Simulation summary

Formula	Space group	System	Method	Ir isomer shift relative to Ir metal [mm/s]
MoCoIr2	Cmcm	193Ir Mössbauer spectrum	r2SCAN	0.95
orthorhombic Ga₄IrRuSc₂	#38	193Ir Mössbauer effect	r2SCAN	0.59
tetragonal Ga₂CuIr₄Cr	#123	193Ir Mössbauer effect	r2SCAN	-0.74
triclinic Zn₄Cu₇Ir	#2	193Ir Mössbauer effect	r2SCAN	-0.29